Computed values

IrAuIn4 in R-3m, (11-20) surface, 4.6 Å film by GGA-PBE -> surface energy 0.70 J/m²
HfCoNiSi₂ (100) surface in I-4m2, #119, 7.5 Å thick film by r²SCAN -> surface energy 2.59 J/m²
CoNi (001) surface in Pmmn, #59, 4.3 Å thick film by MACE-MPA-0 (machine-learned potential) -> surface energy 3.03 J/m²
In2AlAs3 in I-4m2, (100) surface, 8.4 Å film by GGA-PBE (remark: doubtful: it includes the strain energy of another functional's geometry) -> surface energy 0.51 J/m²